At the r²SCAN level, Ag3Rb3SbSe8 in P1 (dopants on nearby sites) shows a shortest distance between the two Sb atoms of 2.744 Å.
At the r²SCAN level, Al4C8SbTi11 in Pm (dopants on nearby sites) shows a shortest distance between the two Sb atoms of 3.095 Å.
According to r²SCAN, Al7Ru4Sb in P-1 (dopants on nearby sites) has a shortest distance between the two Sb atoms of 2.920 Å.
According to r²SCAN, Ba2Pd4SbS7 in P1 (far pair) has a shortest distance between the two Sb atoms of 3.245 Å.
According to r²SCAN, Na6P2SbSe7 in Cm (dopants on nearby sites) has a shortest distance between the two Sb atoms of 3.000 Å.
At the r²SCAN level, B18SbY8 in C2/c (large pair separation) shows a shortest distance between the two Sb atoms of 5.094 Å.
According to rVV10, Ta4SbS7 in P-3m1 (far pair) has a shortest distance between the two Sb atoms of 4.463 Å.
At the r²SCAN level, Ge7SbSi16 in C2/m (dopants on nearby sites) shows a shortest distance between the two Sb atoms of 2.764 Å.
According to r²SCAN, Au3La3Ni3SbSn5 in P1 (dopants on nearby sites) has a shortest distance between the two Sb atoms of 4.287 Å.
According to rVV10, Ge14Sb2Se19 in P1 (middle impurity pair) has a shortest distance between the two Sb atoms of 6.275 Å.